amorphous indium zinc oxide (1:1 In:Zn) with one O replaced by Cl, O position with first-shell In at 2.08, 2.12, 2.15 Å in the undefected host, EF at the CB minimum, (1/2)Cl2 and (1/2)O2 as energy references by DD-PBE0 (remark: a learned potential made the glass; not checked against measurements; one site in one model; may include the glass's own relaxation; includes a lasting rearrangement of the glass) => formation energy in charge state +1 1.59 eV
antipolar Pbca-Hf0.5Zr0.5O2 with 6.25% of the host cations replaced by chromium and 1.56% of the oxygen sites left vacant to compensate, 0 GPa, Hf15Zr15Cr2O63 quasirandom supercell, single configuration by r2SCAN+rVV10 => ECN of O 3.4, average length of bonds to O 2.127 Å
the gas-phase reaction Al(CH3CH(CH2)CH3)2(acac) → AlH(CH3CH(CH2)CH3)(acac) + CH3C(CH2)CH3, acac: acetylacetonate by r2SCAN+rVV10//PBE0-D3(BJ) (remark: the same calculation in ωB97M-V missed its lab check on main-group barriers) => activation enthalpy at 298 K (one step) 183.6 kJ/mol
InGaZnO4 quenched into the amorphous state at 3 K ps⁻¹, In atom (bonded to 5 O at 2.05 to 2.30 Å), undefected host, quenched structure no. 8 by r2SCAN with semicore states (remark: such values missed their lab check, which had only other elements; a learned potential made the glass; the sign means little, as η is near 1) => nuclear quadrupole interaction constant C_Q(¹¹⁵In) 332 MHz
unsaturated bond on a Si atom bonded to three N atoms, close to the interface of Si3N4 on the polar faces of Al0.25Ga0.75N, 1.0 Å into the amorphous Si3N4 from interface 2, the N face, (000-1), of Al0.25Ga0.75N against Si3N4, total charge 0, reaction: Si• + H2O → Si-OH + H by LC-ωPBE + transition-state theory with a kT/h prefactor (remark: one path at one site in one model; the released atom ends up bonded, not free; not checked against measurements) => log10 of the zero-point-energy-corrected forward reaction frequency in Hz (s⁻¹) at 125 °C -1.4, log10 of the zero-point-energy-corrected forward reaction frequency in Hz (s⁻¹) at 400 °C 4.7, log10 of the ZPE-corrected reverse rate constant in s⁻¹ at 125 °C 2.9, log10 of the ZPE-corrected reverse rate constant in s⁻¹ at 400 °C 7.2
rocksalt Al0.67Sc0.33N co-doped with 4.17% Ti on the cation sublattice and 4.17% C on the anion sublattice, 0 GPa, Al30Sc16Ti2C2N46 quasirandom supercell, single configuration by GGA-PBEsol (remark: not checked against measurements) => unit-cell parameter a 4.226 Å
reaction Ru(EtCp)2(g) + SiH3N(CH3)2(g) → RuSi(s) + 2 cyclo[C(CHCH3)CHCHCHCH](g) + CH3NCH2(g) + 3 H2(g) by CCSD(T) with measured sublimation enthalpies and rev-vdW-DF2's formation energy of the solid => enthalpy change of the reaction at 298 K 2.66 eV
Ru (Fm-3m), Ni on Ru's site at the intrinsic stacking fault on (111) by r²SCAN => Bader charge of Ni at the site nearest the fault plane 0.02 e, nearest-neighbour distance of Ni at the site closest to the fault plane 2.618 Å, Bader charge on Ni in the bulk-like region far from the fault 0.02 e, shortest bond length of Ni in the bulk-like region away from the fault 2.666 Å, defect relaxation volume away from the fault, in the bulk-like region -2.6 Å3
amorphous In-Ga-Zn oxide (In:Ga:Zn = 2:2:1), O atom (bonded to 3 Ga at 1.85 to 2.04 Å), defect-free, quenched sample 6 by LAK on r2SCAN geometries (remark: such values missed their lab check; a learned potential made the glass; the sign means little, as η is near 1) => C_Q(¹⁷O) 4.86 MHz
amorphous Ga-Zn oxide (Ga:Zn = 1:2), 21 O atoms (those within 4 Å of the defect) at an O vacancy holding one H (charge -1; as H on metal; the missing O was bonded to 4 Zn; nearest metals Zn at 1.6 Å, Zn at 1.8 Å, Zn at 1.9 Å, Zn at 2.1 Å and Zn at 2.9 Å) by r²SCAN (remark: not checked against measurements; a learned potential made the glass; it may ionize in a larger cell; metals trap two of the electrons, and in HSE06 such forms are almost never as stable as charge +1; without the cell's charged background, about 0.2 eV higher per unit of positive charge) => site-averaged initial-state O 1s CLBE shift relative to the same sites without the defect -0.14 eV
Br loss from SiHBr* to give SiH* and Br* on Si-terminated C49-TiSi2(021) (a axis shortest, b axis longest) by harmonic transition-state theory on optB88-vdW//rev-vdW-DF2 (remark: the same calculation in rev-vdW-DF2 missed its lab check on barriers) => base-10 logarithm of the forward reaction rate constant in s⁻¹ at 200 °C 11.1, base-10 logarithm of the forward reaction rate constant in s⁻¹ at 300 °C 11.4, base-10 logarithm of the forward reaction rate constant in s⁻¹ at 400 °C 11.6, log10 of the reverse rate constant in s⁻¹ at 300 °C, per site at unit coverages 6.0
bare α-quartz SiO2(0001), closed by siloxane bridges by r2SCAN ΔSCF on r2SCAN+rVV10 geometries (remark: its lab check passed, but had no case like this) => vacuum-referenced Si 2p3/2 XPS binding energy of the interior component at a depth of roughly 4 Å (calibrated to a single measured peak) 108.99 eV, vacuum-referenced O 1s XPS binding energy of the interior component at a depth of roughly 4 Å (calibrated to a single measured peak) 538.31 eV